DFT results

crystal  system  theory  remark  result
MoO2I2* → MoO2I* + I* on Mo(110) already carrying 7.1 × 10¹⁴ CH3/cm²  simulation cell of 1.12 nm² in the surface plane  harmonic transition-state theory on rev-vdW-DF2  this method missed its lab check on clean surfaces' barriers; the barrier may be too high, as the path starts above the reactants' lowest state; the saddle has no imaginary mode on a rigid slab; DFT didn't follow the whole path; may be too fast, as any rise to the separated fragments isn't counted  log10 of the forward rate constant in s⁻¹ at 200 °C 2.6; log10 of the forward rate constant in s⁻¹ at 300 °C 4.3; log10 of the forward rate constant in s⁻¹ at 400 °C 5.4; log10 of the probability of reaction per impinging gas molecule at 300 °C, provided the layer does not block it 0.0
CCCHO* dissociation to CHCC* + O* at the (100) surface of rhodium  -  harmonic transition-state theory on r2SCAN+rVV10//rev-vdW-DF2  the same calculation in rev-vdW-DF2 missed its lab check on barriers  log10 of the forward rate constant in s⁻¹ at 200 °C -0.9; log10 of the forward rate constant in s⁻¹ at 300 °C 1.6; log10 of the forward rate constant in s⁻¹ at 400 °C 3.3; log10 of the backward rate constant in site⁻¹ s⁻¹ at 300 °C and unit coverages 4.0
H–P bond scission of PH* to H* + P* over the Al termination of Ni2Al3(10-11)  -  harmonic transition-state theory on RPBE//rev-vdW-DF2  -  log10 of the forward rate constant in s⁻¹ at 200 °C 9.0; log10 of the forward rate constant in s⁻¹ at 300 °C 9.7; log10 of the forward rate constant in s⁻¹ at 400 °C 10.1; log10 of the backward rate constant in site⁻¹ s⁻¹ at 300 °C and unit coverages 1.2
the reaction Ni(CH2CHCH2)* + O* → Ni(CH2CHCH)* + OH* on Ni(111)  -  harmonic transition-state theory on rev-vdW-DF2  this method missed its lab check on barriers  log10 of the forward rate constant in site⁻¹ s⁻¹ at 200 °C and unit coverages 0.3; log10 of the forward rate constant in site⁻¹ s⁻¹ at 300 °C and unit coverages 2.4; log10 of the forward rate constant in site⁻¹ s⁻¹ at 400 °C and unit coverages 3.8; log10 of the backward rate constant in site⁻¹ s⁻¹ at 300 °C and unit coverages 3.8
Si2H6* → SiH3SiH2* + H* step on Ni-terminated δ-Ni2Si(100), indexed with b < a < c, at an Cl precoverage of 5.7 nm⁻²  simulation cell of 1.05 nm² in the surface plane  harmonic transition-state theory on RPBE//rev-vdW-DF2  the layer rearranges into a higher form than its reference, and a lower one may exist; it may split as it lands; the barrier may be too high, as the path starts above the reactants' lowest state; the saddle has no imaginary mode on a rigid slab  log10 of the forward rate constant in s⁻¹ at 200 °C 3.6; log10 of the forward rate constant in s⁻¹ at 300 °C 5.0; log10 of the forward rate constant in s⁻¹ at 400 °C 6.1
the reaction Al(acac)* → Al* + acac* on Al/Cu-terminated θ-CuAl2(101)  acac: acetylacetonate  harmonic transition-state theory on optB88-vdW//rev-vdW-DF2  the same calculation in rev-vdW-DF2 missed its lab check on barriers; DFT didn't follow the whole path  log10 of the forward rate constant in s⁻¹ at 200 °C 6.3; log10 of the forward rate constant in s⁻¹ at 300 °C 7.6; log10 of the forward rate constant in s⁻¹ at 400 °C 8.6; log10 of the backward rate constant in site⁻¹ s⁻¹ at 300 °C and unit coverages 8.0
reaction Ir(EtCp)(chd)* + H* → Ir(chd)* + EtCpH* on Ir(211)  EtCpH: 1-ethylcyclopentadiene, chd: 1,3-cyclohexadiene  harmonic transition-state theory on rev-vdW-DF2  this method missed its lab check on barriers; an adsorbate's ring lies on the surface, and has nearly left its metal; close to its periodic image, so may depend on the cell's size; a lower path, on which other bonds change too, may exist; a much lower path may exist; only an estimate, as no saddle converged  log10 of the forward rate constant in site⁻¹ s⁻¹ at 200 °C and unit coverages -10.2; log10 of the forward rate constant in site⁻¹ s⁻¹ at 300 °C and unit coverages -5.9; log10 of the forward rate constant in site⁻¹ s⁻¹ at 400 °C and unit coverages -3.0
reaction Ni(CH2CHCH2)(Cp)* → Ni(CH2CHCH2)* + (Cp)* on Ni/Si-terminated NiSi(111) precovered with 1.9 (Cp) per nm²  simulation cell of 1.54 nm² in the surface plane  harmonic transition-state theory on optB88-vdW//rev-vdW-DF2  the same calculation in rev-vdW-DF2 missed its lab check on clean surfaces' barriers; a lower path may have been missed; may be too fast, as any rise to the separated fragments isn't counted  log10 of the forward rate constant in s⁻¹ at 200 °C 7.1; log10 of the forward rate constant in s⁻¹ at 300 °C 8.4; log10 of the forward rate constant in s⁻¹ at 400 °C 9.3; log10 of the probability of reaction per impinging gas molecule at 300 °C, provided the layer does not block it 0.0
elementary step Hf(NH2)Br3* + H* → Hf(NH2)Br2* + HBr* on Hf/N-terminated HfN(100)  -  harmonic transition-state theory on RPBE//rev-vdW-DF2  a lower path, on which other bonds change too, may exist; freeing the products takes more than this barrier; a reactant or product has no intact minimum  log10 of the forward rate constant in site⁻¹ s⁻¹ at 200 °C and unit coverages -19.9; log10 of the forward rate constant in site⁻¹ s⁻¹ at 300 °C and unit coverages -14.1; log10 of the forward rate constant in site⁻¹ s⁻¹ at 400 °C and unit coverages -9.9
reaction Ru(hfac)2(CO)2* → Ru(hfac)2(CO)* + CO* on Ru(0001) precovered with 23.9 B per nm²  1.59 nm² cell, hfac: hexafluoroacetylacetonate  harmonic transition-state theory on RPBE//rev-vdW-DF2  the barrier may be too high, as the path starts above the reactants' lowest state; the search may have missed a lower arrangement of the layer; may be too fast, as any rise to the separated fragments isn't counted; the reactant is unbound in this method, so this means little  log10 of the forward rate constant in s⁻¹ at 200 °C -8.3; log10 of the forward rate constant in s⁻¹ at 300 °C -4.5; log10 of the forward rate constant in s⁻¹ at 400 °C -1.9
the reaction CH2NH2* → CHNH2* + H* on Al/Cu-terminated η2-CuAl(001) (axes b < c < a)  -  harmonic transition-state theory on RPBE//rev-vdW-DF2  a much lower path may exist  log10 of the forward rate constant in s⁻¹ at 200 °C -2.3; log10 of the forward rate constant in s⁻¹ at 300 °C 0.6; log10 of the forward rate constant in s⁻¹ at 400 °C 2.6; log10 of the backward rate constant in site⁻¹ s⁻¹ at 300 °C and unit coverages 7.5
breakdown of CCO already adsorbed on Al/Ru-terminated RuAl(110) into CO* and adsorbed C  -  harmonic transition-state theory on rev-vdW-DF2  this method missed its lab check on barriers  log10 of the forward rate constant in s⁻¹ at 200 °C 9.4; log10 of the forward rate constant in s⁻¹ at 300 °C 10.1; log10 of the forward rate constant in s⁻¹ at 400 °C 10.5; log10 of the backward rate constant in site⁻¹ s⁻¹ at 300 °C and unit coverages -0.6
reaction Al(N(CH3)2)3* + ZrI4* → Al(N(CH3)2)3I* + ZrI3* on Al-terminated D023-ZrAl3(110)  -  harmonic transition-state theory on r2SCAN+rVV10//rev-vdW-DF2  the same calculation in rev-vdW-DF2 missed its lab check on barriers; a lower path, on which other bonds change too, may exist  log10 of the forward rate constant in site⁻¹ s⁻¹ at 200 °C and unit coverages -5.2; log10 of the forward rate constant in site⁻¹ s⁻¹ at 300 °C and unit coverages -2.1; log10 of the forward rate constant in site⁻¹ s⁻¹ at 400 °C and unit coverages 0.1; log10 of the backward rate constant in site⁻¹ s⁻¹ at 300 °C and unit coverages 4.5
decomposition of surface-bound Pt(CH3)2(CO)2 to surface-bound Pt(CH2)(CH3)(CO)2 and H on Si-terminated PtSi(011) (b < a < c) bearing an Si precoverage of 15.8 per nm²  simulation cell of 1.58 nm² in the surface plane  harmonic transition-state theory on RPBE//rev-vdW-DF2  the surface itself rearranges; the search may have missed a lower arrangement of the layer; a lower path, on which other bonds change too, may exist; may be too fast, as any rise to the separated fragments isn't counted  log10 of the forward rate constant in s⁻¹ at 200 °C -2.4; log10 of the forward rate constant in s⁻¹ at 300 °C 0.3; log10 of the forward rate constant in s⁻¹ at 400 °C 2.1; log10 of the probability of reaction per surface impingement from the gas at 300 °C -17.9
SiH(CH3)3* dissociation to Si(CH3)3* + H* at the (111) surface of platinum  -  harmonic transition-state theory on r2SCAN+rVV10//rev-vdW-DF2  the same calculation in rev-vdW-DF2 missed its lab check on barriers; the path may rise further; it probably has a faster way to split; only an estimate, as no saddle converged  log10 of the forward rate constant in s⁻¹ at 200 °C 6.7; log10 of the forward rate constant in s⁻¹ at 300 °C 7.5; log10 of the forward rate constant in s⁻¹ at 400 °C 8.1; log10 of the backward rate constant in site⁻¹ s⁻¹ at 300 °C and unit coverages -7.4; log10 of the probability of reaction per surface impingement from the gas at 300 °C -2.0
decomposition of SiBrI3* into SiI3* and Br* over the Mo/Si-terminated (110) facet of MoSi2 in its tetragonal phase  -  harmonic transition-state theory on r2SCAN+rVV10//rev-vdW-DF2  the same calculation in rev-vdW-DF2 missed its lab check on barriers; the barrier may be too low, as DFT didn't follow the whole path  log10 of the forward rate constant in s⁻¹ at 200 °C 8.3; log10 of the forward rate constant in s⁻¹ at 300 °C 9.0; log10 of the forward rate constant in s⁻¹ at 400 °C 9.5; log10 of the backward rate constant in site⁻¹ s⁻¹ at 300 °C and unit coverages 2.5; log10 of the probability of reaction per surface impingement from the gas at 300 °C 0.0
dissociation of adsorbed Si2H6 into 2 adsorbed SiH3 on the Si-terminated Mo3Si(110) surface precovered with 5.9 I per nm²  simulation cell of 1.35 nm² in the surface plane  harmonic transition-state theory on rev-vdW-DF2  this method missed its lab check on clean surfaces' barriers; it may split as it lands; the layer rearranges into a higher form than its reference, and a lower one may exist  log10 of the forward rate constant in s⁻¹ at 200 °C -7.4; log10 of the forward rate constant in s⁻¹ at 300 °C -4.3; log10 of the forward rate constant in s⁻¹ at 400 °C -2.1
the reaction SiIOCH(CH3)2* → SiOCH(CH3)2* + I* on Si/Ti-terminated C54-TiSi2(131) (axes a < b < c)  -  harmonic transition-state theory on optB88-vdW//rev-vdW-DF2  the same calculation in rev-vdW-DF2 missed its lab check on barriers  log10 of the forward rate constant in s⁻¹ at 200 °C 12.4; log10 of the forward rate constant in s⁻¹ at 300 °C 12.4; log10 of the forward rate constant in s⁻¹ at 400 °C 12.4; log10 of the backward rate constant in site⁻¹ s⁻¹ at 300 °C and unit coverages 8.5
dissociation of adsorbed Si3H8 into adsorbed SiH3SiH2 and SiH3 on Si-terminated TaSi2(10-12) with 7.9 preadsorbed Br atoms per nm²  simulation cell of 1.53 nm² in the surface plane  harmonic transition-state theory on RPBE//rev-vdW-DF2  the surface itself rearranges; an adsorbed state may be short-lived; it may split as it lands; the layer has a lower arrangement that the search missed; the layer rearranges into a higher form than its reference, and a lower one may exist; may include a further rebuilding of the surface; only an estimate, as no saddle converged; the reactant is unbound in this method, so this means little  log10 of the forward rate constant in s⁻¹ at 200 °C -29.7; log10 of the forward rate constant in s⁻¹ at 300 °C -22.7; log10 of the forward rate constant in s⁻¹ at 400 °C -17.8
CH2CH* → CH2* + CH* on Al-terminated NiAl(100)  -  harmonic transition-state theory on optB88-vdW//rev-vdW-DF2  the same calculation in rev-vdW-DF2 missed its lab check on barriers; only an estimate, as no saddle converged  log10 of the forward rate constant in s⁻¹ at 200 °C -1.2; log10 of the forward rate constant in s⁻¹ at 300 °C 1.2; log10 of the forward rate constant in s⁻¹ at 400 °C 3.0; log10 of the backward rate constant in site⁻¹ s⁻¹ at 300 °C and unit coverages -4.2
the reaction SiH2Cl* → SiH2* + Cl* on Sc/Si-terminated ScSi(010) (axes c < a < b)  -  harmonic transition-state theory on RPBE//rev-vdW-DF2  -  log10 of the forward rate constant in s⁻¹ at 200 °C 12.3; log10 of the forward rate constant in s⁻¹ at 300 °C 12.3; log10 of the forward rate constant in s⁻¹ at 400 °C 12.3; log10 of the backward rate constant in site⁻¹ s⁻¹ at 300 °C and unit coverages 2.2
dissociation of adsorbed Co(CH2CHCH2)(CO)3 into adsorbed Co(CH2CHCH2)(CO)2 and CO on Si-terminated CoSi2(111) with 6.1 preadsorbed Co atoms per nm²  simulation cell of 1.49 nm² in the surface plane  harmonic transition-state theory on rev-vdW-DF2  this method missed its lab check on clean surfaces' barriers; a bond is so stretched that an adsorbate may be little more than its pieces; the barrier may be far too high, as the path may not begin at the reactant's lowest pose; may be too fast, as any rise to the separated fragments isn't counted  log10 of the forward rate constant in s⁻¹ at 200 °C 6.7; log10 of the forward rate constant in s⁻¹ at 300 °C 7.6; log10 of the forward rate constant in s⁻¹ at 400 °C 8.3
reaction HfCpCl2* → HfCl2* + (Cp)* on Si-terminated HfSi(210) (axes b < c < a)  -  harmonic transition-state theory on RPBE//rev-vdW-DF2  DFT didn't follow the whole path  log10 of the forward rate constant in s⁻¹ at 200 °C -2.7; log10 of the forward rate constant in s⁻¹ at 300 °C 0.1; log10 of the forward rate constant in s⁻¹ at 400 °C 2.1; log10 of the backward rate constant in site⁻¹ s⁻¹ at 300 °C and unit coverages 8.2
the reaction AlI3* → AlI2* + I* on Al-terminated Al3Ti(110) precovered with 17.1 Al per nm²  1.4 nm² cell  harmonic transition-state theory on r2SCAN+rVV10//rev-vdW-DF2  the same calculation in rev-vdW-DF2 missed its lab check on clean surfaces' barriers; the surface itself rearranges; may be too fast, as any rise to the separated fragments isn't counted  log10 of the forward rate constant in s⁻¹ at 200 °C 13.0; log10 of the forward rate constant in s⁻¹ at 300 °C 13.1; log10 of the forward rate constant in s⁻¹ at 400 °C 13.0
decomposition of adsorbed W(CH3)2(CH) to adsorbed W(CH3)(CH) and adsorbed CH3 on the W(110) surface  -  harmonic transition-state theory on r2SCAN+rVV10//rev-vdW-DF2  the same calculation in rev-vdW-DF2 missed its lab check on barriers; an earlier saddle may be higher  log10 of the forward rate constant in s⁻¹ at 200 °C 6.7; log10 of the forward rate constant in s⁻¹ at 300 °C 7.8; log10 of the forward rate constant in s⁻¹ at 400 °C 8.5; log10 of the backward rate constant in site⁻¹ s⁻¹ at 300 °C and unit coverages 4.8